diamond cubic silicon, H-Pd pair (H_i–Pd_Si), net spin moment: 0 μB for charge +1, 1 μB for charge 0 / r2SCAN + one-dimensional multiphonon theory with HSE06 coupling (remark: the carrier changes its orbital on the way; such values missed their lab check badly, and real capture can be far faster) / hole trapping cross-section at 300 K, direct multiphonon mechanism, trap charge 0 before capture 1.2e-15 cm²
copper [Fm-3m], Y on Cu's site at the 1/2⟨110⟩ edge dislocation, b = 1/2⟨110⟩, ξ ∥ ⟨112⟩, (111) glide plane, defect repeated periodically every 8.7 Å along the line / DFT-PBEsol / dNN(Y) at the dislocation core 2.64 Å / net charge of Y at the dislocation core from Löwdin population analysis -0.69 e / distance r from the core center, most stable site 4.3 Å / excess Voronoi cell volume at its preferred segregation site in the solute-free core 5.9 %
wurtzite AlN with Zn on 4.17% of the cation sites and Ti on 4.17% of the cation sites, stress-free, one quasi-random Al44Zn2Ti2N48 cell / DFT (LDA) / clamped static relative permittivity perpendicular to the c axis 8.54 / κ33 (static, fixed strain) 10.35
HF-induced Ge–H bond rupture in GeF3-H in aqueous media, associative pathway, 3 additional explicit waters, etchant concentration 1 mol/L / LC-ωPBE-D3(BJ)/SMD//B3LYP-D4 (remark: this method missed its lab check; no saddle was found, so a constrained structure stands in for it) / ΔG of TS1 for Ge-O bond formation at 25 °C with respect to the separate reactants 35.4 kJ mol⁻¹
single Ir adatom at an A-type step on Ir(111) with Ru in every other edge site / transition-state theory on r2SCAN+rVV10 with PBEsol's prefactor (remark: this method missed its lab check on barriers; the slab's magnetism may be an artefact; the added element's arrangement is assumed) / on-terrace surface-diffusion hopping rate per path at 25 °C 360000 s⁻¹ / on-terrace surface-diffusion hopping rate per path at 100 °C 8.9e+06 s⁻¹ / on-terrace surface-diffusion hopping rate per path at 250 °C 3.4e+08 s⁻¹ / on-terrace surface-diffusion hopping rate per path at 400 °C 2.6e+09 s⁻¹
indium zinc oxide (amorphous, 1 In per 5 Zn), O atom (neighbours Zn at 1.97 Å (which has 4 O), Zn at 1.98 Å (5 O), Zn at 2.07 Å (4 O), In at 2.16 Å (5 O); 2.86 Å from the defect) at an O vacancy (charge +2; the missing O was bonded to 2 In and 2 Zn; nearest metals In at 1.8 Å, Zn at 2.2 Å, Zn at 2.5 Å, In at 2.9 Å and Zn at 3.2 Å) / LAK on r2SCAN geometries (remark: such values missed their lab check; a learned potential made the glass) / oxygen-17 quadrupolar coupling C_Q -3.44 MHz / electric field gradient asymmetry parameter 0.36
gas-phase reaction SnI4 + HF → SnFI3 + HI / ωB97M(2)//PBE0-D3(BJ) (remark: not checked against measurements) / molar enthalpy of reaction, Δ_rH_m, at 298 K 55.0 kJ mol⁻¹
an isolated pair of neutral In and Au atoms, lowest electronic state found, relative to the separate atoms / scalar-relativistic PBE0 (remark: not checked against measurements) / interatomic potential energy U(r) at r = 0.4 Å 8461.3 eV / interatomic potential energy U(r) at r = 0.45 Å 5895.7 eV / interatomic potential energy U(r) at r = 0.5 Å 4246.7 eV / interatomic potential energy U(r) at r = 0.6 Å 2362.8 eV / interatomic potential energy U(r) at r = 0.7 Å 1362.3 eV / interatomic potential energy U(r) at r = 0.8 Å 806.7 eV
gaseous VCl3I, name: trichloroiodovanadium / r2SCAN-D4//ωB97X-D3(BJ) (remark: not checked against measurements; probably a little low, as the bonds to iodine come out too short) / vertical electron affinity (VEA) 3.13 eV / E(neutral) − E(anion) at the anion's equilibrium geometry 3.79 eV
CoSi2(111) without adsorbates, its outer trilayer consisting of one Co plane between two Si planes, surface Si atom (bonded to 3 Co and Si, and to Si of the adsorbate; level with the adsorbate-free surface's top heavy atom) beside intact adsorbed SiF2, 0.91 nm⁻² coverage / r2SCAN+rVV10 / shortest Si–Co bond length 2.23 Å / length of the longest silicon–cobalt bond 2.38 Å / bond length d(Si-Si) 2.56 Å / length of the Si–Si bond to the adsorbate 2.40 Å
CCHCHCHC* on Al/Ir-terminated IrAl(110) / optB88-vdW//rev-vdW-DF2 (remark: the same calculation in rev-vdW-DF2 missed its lab check) / reaction energy of formation from gaseous CH4 and gaseous H2 5.76 eV
the reaction Ta(C2H5)Br4* → TaBr4* + C2H5* on Al-terminated Al3Ta(110) / harmonic transition-state theory on RPBE//rev-vdW-DF2 (remark: the barrier may be too low, as DFT didn't follow the whole path) / log10(kf/s⁻¹) at 200 °C 9.6 / log10(kf/s⁻¹) at 300 °C 10.2 / log10(kf/s⁻¹) at 400 °C 10.6 / lg(k_rev/s⁻¹) at 300 °C, site-normalised, unit coverages -0.5
reaction 23 NiSi(s) + Ni(Me-amd)2(g) → 12 Ni2Si(s) + Si3N4(s) + 8 SiC(s) + 9 H2(g), Me-amd: N,N'-dimethylacetamidinate / rev-vdW-DF2 (remark: this method missed its lab check, putting depositions too far uphill) / reaction energy without zero-point or thermal corrections -8.22 eV / ΔrG at 200 °C, pi = 1 bar for every gas -13.68 eV / ΔrG at 300 °C, pi = 1 bar for every gas -14.43 eV / ΔrG at 400 °C, pi = 1 bar for every gas -15.18 eV
α-quartz SiO2 [P3221], Na on Si's site / r2SCAN with HSE06 band edges + a polaron self-interaction correction (remark: an unsure finite-size correction; a charge may not be stable; the host's gap may be too narrow; the carriers probably lie mostly on the host's atoms) / E(−2/−3) - E_VBM 5.57 eV / E_CBM - E(−2/−3) 2.23 eV
reduced-density amorphous InGaZnO4 (ρ = 5.24 g cm⁻³), In atom (bonded to 5 O; to 6 O without the defect; 3.37 Å from the defect) at an O vacancy holding one H (charge -1; as H on metal; the missing O was bonded to 2 In and 1 Ga; nearest metals In at 1.6 Å, In at 2.0 Å, In at 2.9 Å, In at 3.5 Å and Ga at 3.5 Å) / DFT (r2SCAN) (remark: not checked against measurements; a learned potential made the glass; metals trap two of the electrons, and in HSE06 such forms are almost never as stable as charge +1; without the cell's charged background, about 0.2 eV higher per unit of positive charge; with the core hole its sign may differ) / In 1s binding energy shift in the initial-state approximation, relative to the In mean in the pristine film -0.01 eV / initial-state contribution to the In 1s binding energy shift, referenced to the same atom with no defect present -0.04 eV
amorphous GeS2, one Ar atom, at one cell's bottleneck, centred 2.34 Å from the nearest atom of the undisturbed glass, closest contact Ar to S 3.11 Å / r2SCAN+rVV10 (remark: not checked against measurements; a learned potential made the glass; what the saddle joins is unconfirmed; the barrier is only a lower bound for its path) / bottleneck energy of the easiest permeation path through the glass, relative to the permeant in vacuum 0.62 eV / energy barrier for diffusion along the easiest path through the glass (highest point minus lowest-energy site) 0.81 eV / zero-point energy (ZPE) correction to the energy barrier for permeation 0.01 eV